Computed values

Task: estimate the B2GP-PLYP-D3(BJ)//ωB97X-D3(BJ) result for gaseous MnO3Cl (name: chlorotrioxomanganese) (remark: not checked against measurements; the double hybrid and the other functionals disagree; this method's vertical and adiabatic electronic energies are in an impossible order, so at least one is poor).
Answer: vertical electron affinity 1.46 eV